Computed values

Formula	Space group	System	Theory	Remark	Result
MgLaNi2Si2	C2/m	Zn substituting for Ni, 1 in 8	r2SCAN meta-GGA	-	lattice parameter a 7.114 angstrom; unit-cell edge length b 4.108 angstrom; c 7.044 angstrom; mean distance between the dopant and its 7 nearest neighbours 2.660 angstrom; atomic volume change ΔΩ/Ω0 1.172 %
face-centered cubic metallic rhodium	-	point defect Si_Rh, substituted fraction x = 1/27	DFT-LDA	-	average DOS within approximately ±0.4 eV of the Fermi level 1.330 states/eV per atom
ordered Sn0.5Ge0.5O2	No. 47	point defect Sb_Sn (site 2 of 2), substituted fraction x = 1/6	HSE06 hybrid DFT	-	calculated maximum bandgap in the neighbourhood of the Fermi energy 2.158 eV; calculated energy gap between occupied and unoccupied states 0.000 eV
Mg4ScSe5	No. 139	-	r2SCAN meta-GGA	-	cell volume per atom 20.6 Å3/atom
TaSn2	No. 70	-	DFT-LDA	-	average DOS within approximately ±0.4 eV of the Fermi level 0.514 states/eV per atom
Ga5AlN3As3	P31m	-	r2SCAN meta-GGA	-	formation energy per atom -0.26 eV atom⁻¹
Ti2Rh4Ni2B	No. 139	-	r²SCAN+rVV10	-	formation energy per atom -0.66 eV atom⁻¹
CoIn8	P31m	neutral In vacancy (next to 1 Co and 8 In), 27-atom cell, In-rich	HSE06 hybrid DFT	doubtful: it includes the strain energy of another functional's geometry	E_f 0.67 eV
PdNb2S6	No. 12	-	r²SCAN+D3(BJ)	-	lattice parameter a 11.80 angstrom; unit-cell edge length b 3.276 angstrom; c 9.938 angstrom; ρ_calc 4.642 g/cm³; average distance from each atom to its closest neighbor 2.399 angstrom; cell angle beta (conventional cell) 115.5 degrees
MgPd5Ag4(110) slab	No. 123	film 6.7 angstroms in thickness	DFT (PBEsol)	doubtful: the cells may differ in a second way, such as a distortion that only some of them made, so their differences needn't come from the stated change	E_vac − EF 4.86 eV
SC16 GaAs	-	substitutional Br impurity at the As site, sublattice concentration 1/16	rev-vdW-DF2	doubtful: it includes the strain energy of another functional's geometry	ΔE_sub 0.06 eV
KTiS2(11-20) slab	No. 160	film 7.1 angstroms in thickness	TM	-	EA 1.85 eV
Zr3W3Al2C4	P-3m1	neutral Al vacancy, 48-atom cell, from the pure elements	r²SCAN+rVV10	-	E_f 3.02 eV
PtAu3	-	thin film exposing the (110) face, t_film ≈ 8 Å, surface ∥ parent {100}_cubic, outermost Au → Cu	DFT (PBEsol)	-	average DOS within approximately ±0.2 eV of the Fermi level 0.488 states/eV per atom
K2Na2SSe	No. 99	neutral point defect Se_S, supercell of 48 atoms	HSE06 hybrid DFT	-	calculated maximum bandgap in the neighbourhood of the Fermi energy 3.156 eV; calculated energy gap between occupied and unoccupied states 3.156 eV
TaMoS4	No. 1	neutral point defect V_Ta, 36-atom cell, μi = μi(pure element)	r²SCAN+D3(BJ)	-	E_f 7.41 eV